- bare (110) face of molybdenum, reaction [C4H9S]* + TaCl5 → Cl* + [C4H9S]TaCl4* at a full inhibitor layer of butanethiol (bound by BuSH → C4H9S* + ½ H2; 5.9 per nm²), less one molecule per cell,, 1.54 nm² periodic slab, gas held at 10 Pa: transition-state theory on rev-vdW-DF2//r2SCAN+rVV10 (remark: not checked against measurements; from a constrained structure, not a true saddle; its electronic state is in doubt; other bonds change too; the adsorbed precursor is ionized, so this holds only at about one per cell; the separated products may be too high; the top may be a constrained point on the way into the layer; with estimated vibrations) log10(net TOF / s⁻¹) at 250 °C, without competing reactions -9.0, log10(net TOF / s⁻¹) at 400 °C, without competing reactions -7.1, log10(net TOF / s⁻¹) at 550 °C, without competing reactions -5.8
- surface reaction Ru(CH3)_ads → Ru(CH2)_ads + H_ads on single-crystal Ru(0001): RPBE//rev-vdW-DF2 (remark: this method puts whole depositions too far uphill) ΔE_rxn (species adsorbed separately) 0.22 eV
- one O atom filling a single Rh vacancy 0.2 Å beneath the Al/Rh-terminated (110) facet of RhAl, O moves off-site on relaxation: RPBE on rescaled rev-vdW-DF2 geometries (remark: the same calculation in rev-vdW-DF2 missed its lab check on pure metals; metastable, as the impurity lies lower away from the site; reference state: run without spin, though it may be magnetic) solute segregation energy (zero at the corresponding site 4.3 Å deep, negative where this site is more stable) -1.13 eV
- AlN(0001), with NH2 on three in four of the top Al atoms and NH3 on the rest, tetrakis(tert-butoxo)hafnium adsorbed, 1.00 nm² cell, gas at 10 Pa: transition-state theory on r2SCAN+rVV10 (remark: not checked against measurements; crowded by its periodic images; the polar slab has an unscreened field) log10 of the fractional coverage of physisorbed or chemisorbed intact molecules in equilibrium with the gas at 250 °C, not counting reactions -5.3
- amorphous SiO2 with 4.1 OH per nm², reaction O-H* + Ru(EtCp)2 → O-Ru(EtCp)* + EtCpH (Ru(EtCp)2 = bis(ethylcyclopentadienyl)ruthenium) at a full inhibitor layer of CF3COOH (bound by CF3COOH + OH* → C2O2F3* + H2O; 3.4 per nm²), 1.45 nm² cell, gas at 10 Pa: transition-state theory on optB88-vdW//r2SCAN+rVV10 (remark: not checked against measurements; a higher saddle may lie on the way; crowded by its periodic images; from a constrained structure, not a true saddle; one patch of a glass that a learned potential made; the separated products may be too high; the slab has a lower form; with estimated vibrations) log10(net TOF / s⁻¹) at 150 °C, without competing reactions -33.0, log10(net TOF / s⁻¹) at 250 °C, without competing reactions -27.3, log10(net TOF / s⁻¹) at 350 °C, without competing reactions -23.4
- HCOO adsorbed on W(110): optB88-vdW//rev-vdW-DF2 (remark: the same calculation in rev-vdW-DF2 missed its lab check) ΔE_f (vs. H2O(g), CH4(g), H2(g)) -0.29 eV
- non-crystalline InGaZnO4, O atom (bonded to 2 In and 1 Ga at 1.91 to 2.07 Å), pristine, quenched model 5: LAK on r2SCAN geometries (remark: such values missed their lab check; a learned potential made the glass) ¹⁷O C_Q 5.80 MHz
- wurtzite Al0.67Sc0.33N with Mg on 4.17% of the cation sites and O on 4.17% of the anion sites, no applied stress, one SQS realization with cell contents Al30Sc16Mg2N46O2, uniformly poled (one domain): HSE06 (remark: the same calculation in r2SCAN+rVV10 missed its lab check) piezoelectric strain coefficient d33 31.4 pm/V, piezoelectric strain coefficient d31 -10.9 pm/V, piezoelectric strain coefficient d15 -2.1 pm/V, clamped-film piezoelectric coefficient d33,f along c 15.63 pm/V
- clean TiN(100), reaction SiMe3Cl → C3H8ClSi* + H* (by C-H scission, with the H going to the surface's N; SiMe3Cl = chlorotrimethylsilane), 1.16 nm² periodic slab, gas held at 10 Pa: transition-state theory on rev-vdW-DF2//r2SCAN+rVV10 (remark: this method missed its lab check on sticking probabilities; its electronic state is in doubt; with estimated vibrations) base-10 logarithm of the unimolecular rate constant from the adsorbed state in s⁻¹ at 250 °C 2.6
- N at the coincidence-site interface joining W(001) to TiN(001), area per solute 0.80 nm², supercell with 8:9 surface cells, rotation angle 45°, in-plane strains in TiN of -0.2% and -0.2%: RPBE (remark: the same calculation in r2SCAN missed its lab check; an idealized interface, with no sites tried inside the TiN) Rice-Wang ΔW_sep per solute, solute retained on the cleaved TiN surface (< 0 embrittling) 2.74 eV
- amorphous Ga2O3, O atom (neighbours Ga at 1.82 Å (which has 3 O), Ga at 1.93 Å (5 O), Ga at 1.96 Å (6 O); 3.02 Å from the defect) at an O vacancy (charge +1; the missing O was bonded to 2 Ga; nearest metals Ga at 1.8 Å, Ga at 1.9 Å, Ga at 2.6 Å, Ga at 3.6 Å and Ga at 3.6 Å): r2SCAN (remark: a learned potential made the glass; the structure isn't a minimum in HSE06; this form is never the stable one in HSE06) N_s↑ − N_s↓ in the atom's PAW sphere 0.004 electrons, n_p↑ − n_p↓ within the atomic PAW sphere 0.105 electrons
- peroxide-type STH defect (q = +2) in a-InGaZnO (In/Ga/Zn = 1/4/1), averaged over sites at the valence band maximum: HSE06 (relaxed in HSE06) (remark: a learned potential made the glass; not checked against measurements, and a related check on crystals missed) defect correlation energy U_eff -0.62 eV
- interstitial N at the Σ3 (111)[1-10] symmetric tilt grain boundary in CsCl-type NiAl, with 7.04 solute atoms per square nanometre: r2SCAN minimum N-Ni distance 1.90 Å, minimum N-Al distance 2.03 Å, N solute Bader net charge -2.16 e, Δδ_n (normal expansion, relative to clean GB) 0.10 Å
- gas-phase dissociation SnCl(NMe2)2 → SnCl(NMe2) + NMe2: PBE0-D3(BJ)//ωB97X-D3(BJ) (remark: not checked against measurements) bond dissociation energy (BDE) at 0 K 0.70 eV
- N2 surface species on tetragonal MoSi2(110) with Mo and Si in the outermost layer: detailed balance with unit sticking on RPBE//rev-vdW-DF2 (remark: the same calculation in rev-vdW-DF2 missed its lab check on binding energies) log10(k_des/s⁻¹) at 200 °C 9.9, log10(k_des/s⁻¹) at 300 °C 10.8, log10(k_des/s⁻¹) at 400 °C 11.4
- monoclinic CuAl (C2/m), Co substitutional on Al, Al(4i) site with d_NN = 2.43 Å (to Cu), cell angle β = 125°: PBEsol (remark: not checked against measurements) formation energy relative to the most stable Co site in the extreme Cu-rich limit, where a native defect has zero formation energy 1.73 eV, formation energy relative to the most stable Co site in the extreme Al-rich limit, where a native defect has zero formation energy 2.66 eV, relative formation energy of Co (most stable site = 0) at chemical potentials midway between the two limits 2.20 eV
- 1H-MoSe2 monolayer, free-standing, with one top-side Se point vacancy and one Pt atom, relaxed adsorption configuration, approached from below: r2SCAN+rVV10 (remark: this method missed its lab check) atom height above the monolayer mid-plane -2.78 Å
- beta-silicon nitride, N-on-Si antisite defect, charge -2, spin 1/2, about C1 symmetry, nucleus: Si with 4 N at 1.73 to 1.78 Å, 2.76 Å from the atom with the most spin: DD-PBE0 on HSE06 geometries integrated spin magnetization in the atom's Voronoi volume 0.017 electrons
- Si(111) whose outermost Si atoms each hold one H, reaction Si-H* + MoO2Cl2 → Si-MoO2Cl* + HCl (ligand exchange on a hydrogen-ended surface), surface supercell of 1.15 nm²: rev-vdW-DF2//r2SCAN+rVV10 (remark: not checked against measurements) transition-state energy relative to the adsorbed state 1.44 eV, E_TS − E(separated reactants) 1.15 eV, reverse barrier from the adsorbed products 0.74 eV, overall reaction barrier, maximum energy rise from any state to a subsequent state, including product desorption 1.44 eV
- In-Ga-Zn oxide (amorphous, 5:1:3 metal atomic ratio), O atom (neighbours Ga at 1.85 Å (which has 4 O), Ga at 1.86 Å (4 O), In at 2.20 Å (6 O)), defect-free, melt-quenched sample 2, broadened by 1 eV, energy scale aligned to the experimental peak of ZnO: r2SCAN with half a core hole (remark: such values missed their lab check; a learned potential made the glass) E_onset (O K-edge, σ = 0.25 Mb) 532.20 eV, O K-edge XAS intensity-weighted average energy (IWAE, 528–548 eV) 538.91 eV, O K-edge XAS peak position (1st of 2 peaks) 537.6 eV, energy of the 2nd of 2 peaks in the O K-edge XANES 546.1 eV
- clean NiSi(010) surface (indexed in Pnma with b as the shortest axis), N atom (bonded to 2 C and Si; one of 2 alike) of intact adsorbed SiH(NMe2)3, surface coverage 0.89 nm⁻²: PBEsol ΔSCF on r2SCAN+rVV10 geometries (remark: its lab check passed, but had no case like this; the thin slab distorts; the surface is metastable, as it has a lower form; at best metastable, as a reacted form is lower; the hole is probably overscreened in this small cell) BE(N 1s) relative to the Fermi edge with single-line experimental calibration 398.95 eV
- cleavage of hydrogen from surface-bound SiH2F2, with SiHF2 and H both staying adsorbed, on TaSi2(10-12) terminated by silicon: rev-vdW-DF2 TS Si···H distance (bond cleavage) 2.10 Å, abs(ν_imag) at the TS, rigid slab 540 1/cm, Bader charge on the adsorbate in the transition state (net) -0.79 e, change in forward activation energy on including zero-point energy -0.07 eV
- gas-phase dissociative electron attachment e⁻ + Mo(allyl) → Mo⁻ + allyl: ωB97M-V//ωB97X-D3(BJ) (remark: not checked against measurements) thermochemical threshold at 0 K 1.15 eV
- amorphous In2O3, O atom (of a hydroxyl; neighbours In at 2.20 Å (which has 5 O), In at 2.21 Å (5 O), In at 2.62 Å (6 O); H at 0.995 Å; 1.0 Å from the defect) at interstitial H (charge +1; as a hydroxyl; nearest metals In at 2.6 Å, In at 2.7 Å, In at 2.8 Å, In at 2.9 Å and In at 3.1 Å): HSE06 on r2SCAN geometries (remark: such values missed their lab check; a learned potential made the glass) ¹⁷O C_Q 5.10 MHz, η (EFG) 0.68